Within scalar-relativistic ωB97M-V, a neutral Mg atom interacting with a neutral Co atom in vacuum (lowest-energy electronic solution found, vs. two non-interacting atoms) (remark: not checked against measurements) is found to have an interaction energy (0.15 Å apart) of 10956.3 eV, an interaction energy (0.2 Å apart) of 6250.0 eV, an interaction energy (0.25 Å apart) of 3968.3 eV, an interaction energy (0.3 Å apart) of 2644.2 eV, an interaction energy (0.35 Å apart) of 1776.6 eV and an interaction energy (0.4 Å apart) of 1228.9 eV.
a neutral Se atom interacting with a neutral In atom in vacuum (lowest-energy electronic solution found, vs. two non-interacting atoms) was studied in scalar-relativistic Hartree-Fock (remark: not checked against measurements), where its interaction energy (1.4 Å apart) equals 33.17 eV, its interaction energy (1.5 Å apart) equals 21.50 eV, its interaction energy (1.6 Å apart) equals 13.56 eV, its interaction energy (1.8 Å apart) equals 4.461 eV, its interaction energy (2 Å apart) equals 0.449 eV and its interaction energy (2.2 Å apart) equals -1.056 eV.
an isolated pair of neutral Ti and Cu atoms (lowest electronic state found, relative to the separate atoms) was studied in scalar-relativistic LDA (remark: not checked against measurements), where its interaction energy (0.2 Å apart) equals 11630.0 eV, its interaction energy (0.25 Å apart) equals 7061.8 eV, its interaction energy (0.3 Å apart) equals 4536.8 eV, its interaction energy (0.35 Å apart) equals 3077.1 eV, its interaction energy (0.4 Å apart) equals 2185.7 eV and its interaction energy (0.45 Å apart) equals 1576.9 eV.
Within scalar-relativistic MP2, a neutral C atom interacting with a neutral Y atom in vacuum (lowest-energy electronic solution found, vs. two non-interacting atoms) (remark: not checked against measurements) is found to have an interaction energy (0.125 Å apart) of 10892.0 eV, an interaction energy (0.15 Å apart) of 7855.7 eV, an interaction energy (0.2 Å apart) of 4570.0 eV, an interaction energy (0.25 Å apart) of 2966.0 eV, an interaction energy (0.3 Å apart) of 2000.6 eV and an interaction energy (0.35 Å apart) of 1373.9 eV.
a neutral Ba atom interacting with a neutral Ta atom in vacuum (lowest-energy electronic solution found, vs. two non-interacting atoms) was studied in scalar-relativistic CCSD(T) (remark: not checked against measurements), where its interaction energy (0.4 Å apart) equals 8609.3 eV, its interaction energy (0.7 Å apart) equals 1343.0 eV, its interaction energy (0.8 Å apart) equals 798.8 eV, its interaction energy (0.9 Å apart) equals 496.6 eV, its interaction energy (1 Å apart) equals 318.0 eV and its interaction energy (1.1 Å apart) equals 206.8 eV.
Within scalar-relativistic r2SCAN, a neutral Zr atom interacting with a neutral Rh atom in vacuum (lowest-energy electronic solution found, vs. two non-interacting atoms) (remark: not checked against measurements; r2SCAN's free Zr atom has a configuration that isn't the lowest in CCSD(T)) is found to have an interaction energy (1.6 Å apart) of 2.736 eV, an interaction energy (1.8 Å apart) of -3.188 eV and an interaction energy (2 Å apart) of -4.816 eV.
Within scalar-relativistic MP2, a neutral P atom interacting with a neutral Ge atom in vacuum (lowest-energy electronic solution found, vs. two non-interacting atoms) (remark: not checked against measurements) is found to have an interaction energy (0.5 Å apart) of 953.0 eV, an interaction energy (0.6 Å apart) of 537.1 eV, an interaction energy (0.7 Å apart) of 303.3 eV, an interaction energy (0.8 Å apart) of 180.2 eV, an interaction energy (0.9 Å apart) of 112.6 eV and an interaction energy (1 Å apart) of 72.81 eV.
a neutral Ne atom interacting with a neutral Os atom in vacuum (lowest-energy electronic solution found, vs. two non-interacting atoms) was studied in scalar-relativistic Hartree-Fock (remark: not checked against measurements; lacks spin-orbit coupling, which matters here), where its interaction energy (2.6 Å apart) equals 0.402 eV, its interaction energy (2.8 Å apart) equals 0.250 eV and its interaction energy (3 Å apart) equals 0.154 eV.